[r2SCAN + SOC] CoIr2Al3 in P4/mmm: Ir orbital moment for magnetization along the c axis = 0.006 Bohr magnetons, Co orbital moment for magnetization along the a axis = 0.022 Bohr magnetons, Ir orbital moment for magnetization along the a axis = 0.010 Bohr magnetons
[r2SCAN + SOC] V3Cr2Rh in P4/mmm: Cr orbital moment for magnetization along the c axis = -0.005 Bohr magnetons, Cr orbital moment for magnetization along the a axis = -0.004 Bohr magnetons